amorphous In-Ga-Zn-O (In:Ga:Zn = 3:1:2), nearest metal to an H on metal at an O vacancy holding two H (charge 0)
functional: r²SCAN
remark: such values missed their lab check, which had only other elements; a learned potential made the glass; some sites include a lasting rearrangement of the glass
unsigned ¹¹⁵In QCC (C_Q), avg. of 8 In sites: 196 MHz
magnitude of the ¹¹⁵In NQCC C_Q, lowest of 8 In-occupied sites: 103 MHz
highest absolute value of C_Q(¹¹⁵In) across 8 sites occupied by indium: 283 MHz
1σ width of the distribution of indium-115 quadrupolar coupling (C_Q) magnitudes over 8 In sites: 56 MHz
mean ¹¹⁵In abs(C_Q), 3 sites bonded to 4 O and 1 H: 187 MHz
mean ¹¹⁵In abs(C_Q), 3 sites bonded to 5 O and 1 H: 224 MHz

In-Ga-O in the amorphous phase (In:Ga at. ratio 1:5), metal with a share of the trapped electrons at interstitial H (charge -1; with two electrons trapped on metals)
functional: r²SCAN
remark: such values missed their lab check, which had only other elements; a learned potential made the glass; some sites may ionize in a larger cell; most sites include a lasting rearrangement of the glass; most sites are probably less stable than at charge +1
absolute value of C_Q(¹¹⁵In), averaged over the 4 sites with 5-fold oxygen coordination: 271 MHz